| compound | system | theory | remark | result |
|---|---|---|---|---|
| GaAs | complex formed by a Zn dopant on a Ga site and a Ga-site vacancy, N↑ − N↓ equivalent to 1 μB at q = -1 and 0 μB at q = -2 | HSE06 | the same atoms are lower as another defect; the spin is unsure; the pair isn't bound at some charges; from an extrapolated curve; such barriers missed their lab check, and real ones can be far lower | classical electron trapping barrier from configuration-coordinate potential energy curves, defect charge -1 before capture 0.48 eV; Marcus electron-capture barrier, q = -1 0.58 eV; classical h⁺ capture barrier (CCD curve crossing, q_initial = -2) 0.24 eV; Marcus barrier height for hole trapping at the defect with charge -2 0.14 eV |
| ferroelectric o-phase (Pca21) HfO2 (001) layer between two grounded Cr (110) contacts | 8 cation monolayers, bcc chromium epitaxially strained to the film, atomically sharp interfaces, single domain, P measured from cubic fluorite | r2SCAN+rVV10 | not checked against measurements; the electrode is strained by up to 5.4%; sensitive to spin | internal electric field along the film normal (positive along the polarization) 0.8 MV/cm |
| monoclinic ZrO2 | complex formed by a C dopant on an O site and a Mg dopant on a Zr site, charge +1, spin 1/2, on the O site with 3 Zr at a mean 2.09 Å, about C1 symmetry, nucleus: O with 1 C at 1.36 Å and 2 Zr at 2.11 to 2.43 Å, 1.36 Å from the atom with the most spin | HSE06 | this charge is never the stable one | ¹⁷O A_iso -23.1 MHz; ¹⁷O anisotropic HFCC A_aniso (A∥ = A_iso + 2A_aniso) -18.2 MHz; ¹⁷O CQ -7.53 MHz; asymmetry parameter of the electric-field-gradient (EFG) tensor 0.69; N↑ − N↓ in the atom's Voronoi cell 0.104 electrons; Ns↑ − Ns↓ in the atom's PAW sphere 0.003 electrons |
| CCCH2CH2C(O)O adsorbed on Ir(100) | - | rev-vdW-DF2 | - | net QTAIM charge on the adsorbate -0.91 e; ΔΦ upon adsorption (1 adsorbate per 1.19 nm²) -0.90 eV; largest harmonic frequency of the adsorbed species 3044 cm^-1 |